Simulation summary

| formula | case | method | result |
|---|---|---|---|
| product complex (PC) for the ligand exchange Pt(CH3)2(CO)2(g) + BH3(g) → PtH(CH3)(CO)2(g) + BH2CH3(g) | calculated as a singlet | ωB97X-D3(BJ) | scissile Pt–C bond distance 3.47 Å; MBO(Pt–C) for the bond broken during the reaction 0.00; scissile B–H bond distance 1.31 Å; MBO(B–H) for the bond broken during the reaction 0.62; Pt–H separation for the bond created by the reaction 1.87 Å; Pt-H MBO (bond formed on reaction) 0.31 |
| the transition state of the gas-phase ligand exchange Pt(CH2CHCH2)2 + Al(CH3)3 → Pt(CH2CHCH2)(CH3) + Al(CH2CHCH2)(CH3)2 | singlet path | ωB97X-D3(BJ) | Pt-C distance (breaking bond) 2.13 Å; Pt-C Mayer bond order (breaking bond) 1.28; Al-C distance (breaking bond) 2.22 Å; Al-C Mayer bond order (breaking bond) 0.58; distance between the Pt and C atoms of the bond being made 2.25 Å; Mayer bond order between the bond-forming Pt and C atoms 0.51 |
| gas-phase ligand exchange Pt(CH3)2(cod) + AlCl3 → Pt(CH3)(cod)Cl + Al(CH3)Cl2 | cod: 1,5-cyclooctadiene | ωB97X-D3(BJ) | internuclear separation of the reacting Pt–C bond in the first reactant 2.06 Å; Mayer's bond order for the reacting platinum-carbon bond in the first-listed reactant 0.93; Hirshfeld stockholder charge of the first reactant's platinum atom 0.36 e; Al–Cl bond length (reacting bond, second reactant) 2.07 Å; Mayer bond order in reactant 2 of the Al–Cl bond involved in the reaction 1.27; Hirshfeld partial charge on the Al atom of the second reactant 0.54 e |
| reactant complex of the gas-phase ligand exchange Pt(CH3)2(cod) + BH3 → PtH(CH3)(cod) + BH2CH3 | singlet; cod: 1,5-cyclooctadiene | ωB97X-D3(BJ) | scissile Pt–C bond distance 2.04 Å; MBO(Pt–C) for the bond broken during the reaction 1.01; scissile B–H bond distance 1.20 Å; MBO(B–H) for the bond broken during the reaction 0.93; Pt–H separation for the bond created by the reaction 2.86 Å; Pt-H MBO (bond formed on reaction) 0.03 |